PBEsol+D3(BJ) run on SnO in Pmn21, -1% uniaxial strain along [001] (remark: doubtful: it relaxed to a cell whose proportions differ from the given one's by over 8%) finished: minimum optical phonon frequency ω_min at the Γ point (imaginary modes negative) = 81.42 1/cm